First-principles data

compound, space group, system, functional, thickness for OD 3 at 193 nm [nm], thin-film refractive index (n) at λ = 193 nm, 193 nm k value of the film
Ruddlesden-Popper Sr2TiO4, -, gap: HSE06, "r2SCAN with the gap of HSE06, with independent particles", 128, 2.09, 0.82
ZrMn6Si6, #191, gap: HSE06, "r2SCAN, with independent particles", 39, 2.15, 2.64
YRu3B2, #191, gap: HSE06, "r2SCAN, with independent particles", 59, 1.99, 1.79
Cs8NaAu6, #148, gap: HSE06, "PBEsol, with independent particles", 134, 1.16, 0.82
double perovskite Ca2FeOsO6, #14, gap: G0W0, "r2SCAN with the gap of VASP's G0W0@r2SCAN, with independent particles", 181, 1.95, 0.58
Fe2NiB, #62, gap: HSE06, "r2SCAN, with independent particles", 59, 1.48, 1.86
Nb6Mo5Pt, Immm, gap: HSE06, "PBEsol, with independent particles", 37, 1.01, 2.95
Mg2Rh3Al, #65, gap: HSE06, "r2SCAN, with independent particles", 75, 1.45, 1.46
Ti6Rh7Ga16, Fm-3m, gap: HSE06, "r2SCAN, with independent particles", 47, 1.96, 2.27
Mg2Ag6In, P42/mnm, gap: HSE06, "r2SCAN, with independent particles", 92, 0.88, 1.23
Sb4Te3, #166, gap: HSE06, "r2SCAN+rVV10, with independent particles", 78, 1.18, 1.43
PrPtIn, #189, gap: HSE06, "r2SCAN, with independent particles", 62, 1.20, 1.80
HfSiAs, #129, gap: HSE06, "r2SCAN, with independent particles", 36, 1.70, 2.94
Sc5Rh, #12, gap: HSE06, "PBEsol, with independent particles", 58, 1.00, 1.94
LaRhGa2, #65, gap: HSE06, "PBEsol, with independent particles", 52, 1.49, 2.08
ThRhCd2, #63, gap: HSE06, "r2SCAN, with independent particles", 57, 1.08, 1.97
Th3C2O, #71, gap: HSE06, "r2SCAN+rVV10, with independent particles", 83, 2.05, 1.27
kagome FeGe, -, gap: HSE06, "r2SCAN, with independent particles", 43, 1.63, 2.49
Ca2LaZn, Cmcm, gap: HSE06, "r2SCAN+rVV10, with independent particles", 78, 1.13, 1.43
Zr3Sn4Sb2, #5, gap: HSE06, "r2SCAN, with independent particles", 38, 1.07, 2.90
Hf2CSb, #194, gap: HSE06, "PBEsol, with independent particles", 47, 1.76, 2.27
chalcopyrite ZnSnAs2, I-42d, gap: own, "r2SCAN+rVV10, with independent particles", 47, 1.29, 2.36
Co21B6Sb2, #225, gap: HSE06, "r2SCAN, with independent particles", 54, 1.84, 1.97
Sc3Bi2Te, #12, gap: HSE06, "r2SCAN, with independent particles", 56, 1.56, 1.95
double perovskite Sr2CuIrO6, -, gap: own, "r2SCAN with the gap of VASP's r2SCAN, with independent particles", 175, 1.62, 0.61
VAl2, #141, gap: HSE06, "r2SCAN, with independent particles", 34, 1.75, 3.12
BaHgSn, #194, gap: HSE06, "r2SCAN+rVV10, with independent particles", 66, 0.90, 1.73
Bi6NbO12, #148, gap: HSE06, "r2SCAN, with independent particles", 75, 2.16, 1.41
Tb2MgGe3, #62, gap: HSE06, "r2SCAN, with independent particles", 49, 1.28, 2.26
ZrTaN, #129, gap: HSE06, "PBEsol, with independent particles", 46, 2.16, 2.29
Y3ZrO, #123, gap: HSE06, "r2SCAN, with independent particles", 71, 1.38, 1.56
Sc3MgAg4, #123, gap: HSE06, "PBEsol, with independent particles", 52, 1.35, 2.12